First-principles data

compound & space group & case & theory & kinetic energy distribution (KED) fraction for the H atom in the defect & modal KE fraction (O neighbour, 2.23 Å from defect H) \\
\hline
monoclinic HfO$_{2}$ & P2$_{1}$/c & H–vacancy defect pair (H$_{i}$–V$_{O}$), charge -2, at a 4-fold site of O, C1 symmetry, local vibrational mode: the 2nd highest of 3 & r2SCAN meta-GGA & 0.96 & 0.02 \\